Simulation summary

## HfGeN2 (P4/mmm)
SevenNet-0 (machine-learned potential) results
remark: without LO-TO splitting
maximum zone-center phonon frequency (no LO-TO splitting): 316 cm⁻¹

## WS2 (P-3m1)
PBE+D3(BJ) results
C33: 51.73 GPa
C44: 19.89 GPa

## Hf3S3Te2Se (P31m), uniaxial strain ε = -1% along [11-20]
PBE+D3(BJ) results
a-axis length: 6.424 Å
length of lattice vector c: 6.193 Å
density ρ: 7.291 g/cm^3
mean nearest-neighbour distance: 2.617 Å
minimum first-shell coordination distance d_min of S: 2.522 Å
maximum distance from S to its first-shell neighbors: 2.539 Å

## KLaHf2O6 (Fm-3m), at p = 6 GPa
DFT-r2SCAN results
a-axis length: 8.134 Å
density ρ: 7.788 g/cm^3
mean nearest-neighbour distance: 2.202 Å
minimum first-shell coordination distance d_min of O: 2.033 Å
maximum distance from O to its first-shell neighbors: 2.033 Å
volumetric change: -3.069 %

## FeCo2S4 (Fd-3m)
MACE-MPA-0 (machine-learned potential) results
enthalpy of formation: -0.4 eV/atom

## CoCuGe2 (Pmn2_1)
DFT-PBE results
density of states N(E) averaged over approximately EF ± 0.2 eV: 0.462 states/eV per atom

## BaCa2Sb2 (P-3m1), on the lattice of BaCa2Bi2
GLLB-SC results
theoretical electronic band gap: 2.4 eV

## Hf2RuNi (P4/mmm)
LDA+SOC results
density of states N(E) averaged over approximately EF ± 0.2 eV: 0.714 states/eV per atom

## ordered GeS1.75Se0.25 (R3m)
SevenNet-l3i5 (machine-learned potential) results
compression modulus: 45 GPa

## Ba3Ti2SnO9 (Cmm2), uniaxial strain ε = +1.2% along [010]
DFT-PBEsol results
theoretical min. direct gap: 2.507 eV

## Y4Sc2AlInN8 (Pm)
PET-OMat-S (machine-learned potential) results
average volume per atom: 13 Å³/atom

## Al2AsSb (P-4m2), on the lattice of Ga2AsSb
PBEsol+D3(BJ)+SOC results
C33: 99.05 GPa
C44: 43.33 GPa
Poisson's ratio from the Hill-averaged bulk and shear moduli: 0.295
polycrystalline longitudinal sound velocity: 5.232 km s⁻¹
vt (polycrystal): 2.821 km s⁻¹
Debye temperature derived from elastic moduli: 321.7 K

## high-temperature Ru2Ge3, +1.5% (001) biaxial strain
mBJ results
remark: doubtful: the gap is so narrow that the bands may be inverted
CBM effective mass: 1.94 mₑ

## Fe6CoNi (P4/mmm)
PET-OMat-S (machine-learned potential) results
C44: 111.8 GPa
Poisson's ratio from the Hill-averaged bulk and shear moduli: 0.297
polycrystalline longitudinal sound velocity: 5.707 km s⁻¹
vt (polycrystal): 3.068 km s⁻¹
Debye temperature derived from elastic moduli: 451.4 K

## AuCdSi8 (Cmmm)
PET-OMat-S (machine-learned potential) results
remark: doubtful: it relaxed to a cell whose proportions differ from the given one's by over 8%
VRH shear modulus G: 25.38 GPa
Young's modulus (Voigt–Reuss–Hill average): 69.06 GPa

## A-type Y2O3 (P-3m1)
PBE0@PBE results
theoretical min. direct gap: 7.088 eV
measured: Y2O3 (Ia-3): band gap 5.6 eV (approximate value)